pair of neutral Cu and Pt atoms in vacuum, lowest-energy spin-unrestricted solution found by scalar-relativistic r2SCAN → mean-square total spin ⟨S²⟩ at a distance of 0.8 Å 0.76, mean-square total spin ⟨S²⟩ at a distance of 0.9 Å 0.77, mean-square total spin ⟨S²⟩ at a distance of 1 Å 0.77, mean-square total spin ⟨S²⟩ at a distance of 1.1 Å 0.77, mean-square total spin ⟨S²⟩ at a distance of 1.2 Å 0.76, mean-square total spin ⟨S²⟩ at a distance of 1.3 Å 0.76
amorphous TiO2 with 4.1 OH per 100 Å² of surface, reaction O-H* + Ru(tmm)(CO)3 → O-Ru(CO)3(tmm·H)* (Ru(tmm)(CO)3 = tricarbonyl(trimethylenemethane)ruthenium), surface cell area 1.46 nm² by r2SCAN+rVV10 (remark: one patch of a glass that a learned potential made) → d_H-C (new bond, product state) 1.09 Å, d_Ru-O (new bond, product state) 2.06 Å